First-principles data

r²SCAN+rVV10 run on calcite-type GaBO3 (space group R-3c) finished: bulk modulus B = 221 GPa
r2SCAN meta-GGA run on C4Hf5Ta (space group C2/m, No. 12), sulfur dissolved at low concentration finished: C-site substitutional solution enthalpy of S = -2.27 eV, ΔH_sol(S on C site) at saturation = 1.30 eV, misfit volume of substitutional sulfur on the carbon sublattice = 10.1 Å^3
HSEsol run on BaCd7Hg16Mg8S32 (space group I-42m, No. 121) finished: theoretical band-gap energy = 1.7 eV
r2SCAN meta-GGA run on Ru3W (space group P63/mmc, No. 194), tin dissolved at low concentration finished: enthalpy of dissolution per Sn atom = 0.18 eV, solution energy of Sn at the solubility limit = 0.38 eV, Sn-induced volume change per dopant atom = 5.9 Å^3
r2SCAN meta-GGA run on Ca2In8Pd (space group P4/mmm, No. 123), interstitial oxygen atom finished: interstitial oxygen binding energy = 2.83 eV, relaxation volume Ω_rel of an interstitial oxygen atom = 8.7 Å^3, change in total magnetic moment of the cell on adding one O atom = 0.00 Bohr magnetons
r2SCAN meta-GGA run on Tb2Mo2C3 (space group C2/m) finished: rigidity modulus = 105 GPa, Young's modulus = 259 GPa
r2SCAN meta-GGA run on Cu3Mg2Pd (02-21) (space group R-3m, No. 166) finished: surface formation energy = 1.4 J/m²
r²SCAN+rVV10 run on I2Pb2Se (space group R-3m, No. 166) finished: formation enthalpy = -0.7 eV atom⁻¹
r2SCAN meta-GGA run on MoScSi (210) (space group Pnma, No. 62) finished: work function = 4.3 eV
r2SCAN meta-GGA run on CuSi31Y16 (space group Fmm2, No. 42) finished: volumetric mass density = 4.28 g cm⁻³, energy above the convex hull of competing phases = 83 meV/atom, cohesive energy per atom = 5.05 eV atom⁻¹, N(EF) = 0.51 per eV per atom
r2SCAN meta-GGA run on platinum manganese (MnPt) (space group P4/mmm, No. 123), neutral manganese vacancy, Mn-rich finished: defect formation energy = 2.0 eV
r2SCAN meta-GGA run on Cs3IO5 (101) (space group Cmcm, No. 63) finished: surface formation energy = 0.3 J/m²
the study of adsorption in HSE06 (starting from r²SCAN's structures) run on AgTeTl (100) (space group Pnma, No. 62) finished: ΔE_O* (HSE06) = 1.99 eV, ΔE_S* (HSE06) = 0.60 eV, HSE06 adsorption energy of O relative to that of S = 1.39 eV
r2SCAN meta-GGA run on Ca12O32PtV7 (space group P1, No. 1) finished: bulk modulus B = 84 GPa
HSE06 hybrid DFT run on Mg4HgS5 (space group I-4) finished: formation enthalpy = -1.3 eV atom⁻¹
r2SCAN meta-GGA run on FeMn6N2Sn (space group Fm-3m, No. 225) finished: rigidity modulus = 81 GPa, Young's modulus = 201 GPa